PBEsol ΔSCF on r²SCAN+rVV10 geometries predicts that an O atom (in C3H9O5Si; bonded to C and Si; accepting an H bond from O; one of 2 alike) of the adsorbed product of the step O-SiMe(OMe)2* + O3 → O-Si(OMe)2(OOOMe)* (earlier: SiMe(OMe)3 binds at O-H and loses OMe as MeOH) on hydroxylated α-cristobalite SiO2(101) (single silanols, 4.9 OH/nm²) (coverage = 0.61/nm2) (remark: not checked against measurements; the product may have lower forms) has a core-level O 1s binding-energy shift (relative to O bonded to C and Si in gaseous SiMe(OMe)3) of 0.64 eV. HSE06 on r²SCAN geometries predicts that an O atom (bonded to 3 In; 3.66 Å from the defect) at interstitial H (charge +1; as a hydroxyl; nearest metals In at 2.4 Å, In at 2.7 Å, In at 2.8 Å, In at 2.9 Å and In at 3.7 Å) in In2O3 in the amorphous phase (remark: such values missed their lab check; a learned potential made the glass) has an electric quadrupole coupling constant C_Q of the O-17 nucleus of 5.23 MHz. transition-state theory on HSE06-D3(BJ)//r²SCAN+rVV10 gives the etch step (*Ge)(*GeH)2Ge(NH2) + HCl(g) → (*Ge)(*GeH)GeCl(NH2) + *GeH2 (HCl breaking the Ge-Ge chain bond) on hydrogen-terminated germanium (110) with one Ge-H bond per top-layer atom (1.36 nm² slab model) (remark: r2SCAN+rVV10 missed its lab check on barriers; a higher saddle may lie on the way; a proton is already shared or passed in the adsorbed state) a log10 of the forward rate constant (s⁻¹) at 25 °C, starting from the adsorbed reactant of -20.4, a log10 of the forward rate constant (s⁻¹) at 250 °C, starting from the adsorbed reactant of -6.0 and a log10 of the forward rate constant (s⁻¹) at 600 °C, starting from the adsorbed reactant of 1.8. rev-vdW-DF2 predicts that HCHO on Ru(0001) in the presence of preadsorbed acac (2.5 ligands/nm²) (1.59 nm² cell, acac: acetylacetonate) (remark: this method missed its lab check on clean surfaces) has a ΔE_ads (negative for stable adsorption) of -1.34 eV. PBEsol predicts that adsorbed atomic Si on the (111) surface of Cu (Fm-3m) (unreconstructed, with the A step (close-packed, with a square microfacet), on the vicinal (557) surface with terraces 12.4 Å wide, one Si per 7.6 Å of step, with Si at the step, in an hcp hollow, bonded to 1 Cu of the terrace and 2 Cu of the step's edge) has a height relative to the unrelaxed step edge of 1.56 Å, a lateral offset from the unrelaxed step edge toward the lower terrace of -0.85 Å and a shortest Si-Cu interatomic distance of 2.23 Å. HSE06-D3(BJ)//r²SCAN+rVV10 gives the etch step *ZrF4 + HF(g) → *ZrF4-F + H (on 1 O) (HF splitting its H-F bond) on fluorinated monoclinic ZrO2(-111), with 18.0 F per nm² (at a site with one Zr that starts bonded to O at 1.97, O at 1.99, O at 2.24, F at 2.02, F at 2.07, F at 2.16 and F at 2.36 Å, 1.33 nm² cell) (remark: not checked against measurements; an adsorbed atom ends beneath the surface; other bonds change too; the surface is metastable, as it has a lower form) a ΔE of the same dissociation, separated reactants to lowest-energy product found, bonding not necessarily as in the equation of 0.17 eV. r²SCAN on HSE06 geometries gives the Sr_Hf-Ta_Hf associate in monoclinic HfO2 (P21/c, #14) (charge -2, spin 1/2, about C1 symmetry, nucleus: Ta with 7 O at 1.94 to 2.29 Å, part of the defect and with the most spin) (remark: transition-metal guests' couplings missed their lab check; the orbital term is left out, and may be large; the isotropic part lacks core polarization; in a test radical the isotropic part was over 25% off the all-electron value) a tantalum-181 axial hyperfine constant (A∥ − a)/2 of -58.6 MHz. r²SCAN+rVV10 on rescaled r²SCAN geometries gives a Br_i center in titanium silicide TiSi (Pnma, #62) (Br pushes one Si aside and takes its lattice position, Br2 atmosphere at 1 bar, barring compound formation) (remark: not checked against measurements; the lowest interstitial has a host atom off its site, which may take a high barrier to reach; in the undisturbed crystal it would dissolve less, bind to vacancies more strongly and perhaps move faster; the small cell strains the interstitial, raising its energy) a log10 of the bromine solubility (atoms per host atom) at 100 °C of -91.7, a log10 of the bromine solubility (atoms per host atom) at 400 °C of -53.0 and a log10 of the bromine solubility (atoms per host atom) at 800 °C of -34.9.